Computed values

- BaY3Si2 in C2/m: DFT-r2SCAN (remark: the magnetic order is undecided) net moment 0.1 μB per atom
- BaY2TiO6 in P6_3/mcm: DFT-r2SCAN net moment 0.0 μB per atom
- Ti3OsIr in P4mm: DFT-r2SCAN net moment 0.0 μB per atom
- W7Ge3 in P4_2/m: DFT-r2SCAN net moment 0.0 μB per atom